Computed values

1. ZnAl₂O₄ spinel [Fd-3m], -2.4% uniaxial strain along [001], other dimensions held: PBE energy relative to the unstrained cell 5.300 meV/atom, uniaxial stress, positive in tension -6.854 GPa